Calculated properties

Calculations on Cu2HgSiTe2S2 [C2] with r2SCAN meta-GGA yield a shear modulus of 26.3 GPa, a Young's modulus of 69.2 GPa, a Poisson ratio of 0.32, a density of 6.01 g/cm³, a hydrostatic bulk modulus of 63.5 GPa and a universal anisotropy index of 0.90.
With r2SCAN meta-GGA, we obtain for Sr$_{3}$Rh$_{2}$ [No. 65] a shear modulus of 17.3 GPa, a Young's modulus of 44.4 GPa, a Poisson ratio of 0.28, a density of 4.80 g/cm³, a hydrostatic bulk modulus of 32.0 GPa and a universal anisotropy index of 0.75.
Calculations on La$_{4}$RuSn$_{3}$ [No. 25] with r2SCAN meta-GGA yield a shear modulus of 27.3 GPa, a Young's modulus of 70.6 GPa, a Poisson ratio of 0.29, a density of 6.94 g/cm³, a hydrostatic bulk modulus of 56.3 GPa and a universal anisotropy index of 0.40.
Calculations on CoCr$_{2}$SeS$_{3}$ [No. 44] with r2SCAN meta-GGA yield a shear modulus of 44.2 GPa, a Young's modulus of 114 GPa, a Poisson ratio of 0.28, a density of 4.44 g/cm³, a hydrostatic bulk modulus of 87.7 GPa and a universal anisotropy index of 0.21.
With r²SCAN+rVV10, we obtain for Cs$_{2}$AgYBr$_{6}$ [No. 225] a shear modulus of 11.0 GPa, a Young's modulus of 29.0 GPa, a Poisson ratio of 0.33, a density of 4.51 g/cm³, a hydrostatic bulk modulus of 27.7 GPa and a universal anisotropy index of 0.23.
Calculations on La$_{2}$BiO$_{5}$ [No. 5] with r2SCAN meta-GGA yield a shear modulus of 35.0 GPa, a Young's modulus of 93.4 GPa, a Poisson ratio of 0.33, a density of 6.95 g/cm³, a hydrostatic bulk modulus of 91.6 GPa and a universal anisotropy index of 2.3.
With r2SCAN meta-GGA, we obtain for Sc$_{2}$AgSn$_{4}$ [No. 139] a shear modulus of 29.5 GPa, a Young's modulus of 77.4 GPa, a Poisson ratio of 0.31, a density of 6.67 g/cm³, a hydrostatic bulk modulus of 69.2 GPa and a universal anisotropy index of 0.39.
With r2SCAN meta-GGA, we obtain for NiC$_{2}$N$_{4}$H$_{2}$ [No. 58] a shear modulus of 17.9 GPa, a Young's modulus of 46.0 GPa, a Poisson ratio of 0.29, a density of 2.58 g/cm³, a hydrostatic bulk modulus of 35.6 GPa and a universal anisotropy index of 7.3.
Calculations on CaY$_{2}$PdO$_{6}$ [No. 14] with r2SCAN meta-GGA yield a shear modulus of 62.7 GPa, a Young's modulus of 165 GPa, a Poisson ratio of 0.31, a density of 5.56 g/cm³, a hydrostatic bulk modulus of 143 GPa and a universal anisotropy index of 0.59.
With r2SCAN meta-GGA, we obtain for CrPd$_{2}$Pt [No. 123] a shear modulus of 68.9 GPa, a Young's modulus of 184 GPa, a Poisson ratio of 0.34, a density of 12.9 g/cm³, a hydrostatic bulk modulus of 188 GPa and a universal anisotropy index of 0.70.
With r2SCAN meta-GGA, we obtain for ZrAu$_{5}$ [No. 189] a shear modulus of 34.7 GPa, a Young's modulus of 96.7 GPa, a Poisson ratio of 0.39, a density of 16.5 g/cm³, a hydrostatic bulk modulus of 150 GPa and a universal anisotropy index of 0.85.
Calculations on TiMnCu$_{4}$Ga$_{2}$ [No. 123] with r2SCAN meta-GGA yield a shear modulus of 44.4 GPa, a Young's modulus of 120 GPa, a Poisson ratio of 0.36, a density of 7.84 g/cm³, a hydrostatic bulk modulus of 139 GPa and a universal anisotropy index of 6.9.
With r2SCAN meta-GGA, we obtain for La$_{4}$CoSn$_{2}$ [No. 139] a shear modulus of 27.9 GPa, a Young's modulus of 71.2 GPa, a Poisson ratio of 0.28, a density of 6.36 g/cm³, a hydrostatic bulk modulus of 53.1 GPa and a universal anisotropy index of 0.13.
Calculations on Y$_{3}$MgIr$_{2}$PtZn$_{2}$ [No. 38] with r2SCAN meta-GGA yield a shear modulus of 36.9 GPa, a Young's modulus of 99.7 GPa, a Poisson ratio of 0.35, a density of 9.44 g/cm³, a hydrostatic bulk modulus of 110 GPa and a universal anisotropy index of 0.60.
Calculations on Sm$_{2}$Fe$_{3}$Si$_{5}$ [No. 128] with r2SCAN meta-GGA yield a shear modulus of 98.3 GPa, a Young's modulus of 233 GPa, a Poisson ratio of 0.19, a density of 6.65 g/cm³, a hydrostatic bulk modulus of 123 GPa and a universal anisotropy index of 0.16.
Calculations on SbO$_{2}$F [No. 9] with r2SCAN meta-GGA yield a shear modulus of 67.5 GPa, a Young's modulus of 155 GPa, a Poisson ratio of 0.15, a density of 5.72 g/cm³, a hydrostatic bulk modulus of 66.2 GPa and a universal anisotropy index of 3.0.